First-principles data

Calculations on SrHCl(001)/hexagonal MoS$_2$(0001) with r2SCAN+rVV10 yield a work of separation of 0.239 J/m², a shortest distance across of 3.43 Å and an interface dipole of -0.0707 eV.
Calculations on HfSi$_2$(010)/PbZrO$_3$(001) with r2SCAN+rVV10 (remark: this method failed a lab check: work of separation) yield a work of separation of 1.76 J/m².
With r2SCAN+rVV10, we obtain for KMgH$_3$(110)/CuInS$_2$(101), coincidence cell 2 a work of separation of 0.939 J/m², a shortest distance across of 1.83 Å and an interface dipole of -1.37 eV.
With r2SCAN+rVV10, we obtain for F-43m YPtSb(110) on Fm-3m NaI(100) a work of separation of 0.521 J/m², a shortest distance across of 3.01 Å and an interface dipole of 1.24 eV.
With r2SCAN+rVV10, we obtain for R-3m Ti5Al2C3(0001) on Im-3m W(110) a work of separation of 4.91 J/m², a shortest distance across of 2.62 Å and a contact potential of -0.260 eV.
Calculations on BaSe$_3$(101)/BaF$_2$(111), coincidence cell 2 with r2SCAN+rVV10 yield a work of separation of 0.409 J/m², a shortest distance across of 2.48 Å and an interface dipole of 0.384 eV.
With r2SCAN+rVV10, we obtain for Im-3m Fe(100) on Pnma CaZrO3(010) (remark: this method failed a lab check: work of separation) a work of separation of 1.80 J/m².
Calculations on K$_3$Sb(10$\bar{1}$1)/Al$_5$C$_3$N(0001), coincidence cell 2 with r2SCAN+rVV10 yield a work of separation of 0.356 J/m², a shortest distance across of 3.15 Å and an interface dipole of -1.25 eV.